First-principles data

Q: What does r²SCAN+SOC give for substitutional As on the P site (As_P) (site 3 of 3) in La2Ni4GeP3 [Cmm2] (1 in 9)?
A: The density of states within about 0.4 eV of the Fermi level is 0.496 states/eV per atom.

Q: What does PBEsol give for substitutional As on the P site (As_P) (8-fold site) in Sc3P2 [Pnma] (12.5% As)?
A: The density of states within about 0.4 eV of the Fermi level is 0.764 states/eV per atom.